Calculated properties

r2SCAN+SOC run on LaCuAl2Ga in I4mm, -1.5% biaxial strain in the (001) plane finished: V/N = 19.0 Å³ per atom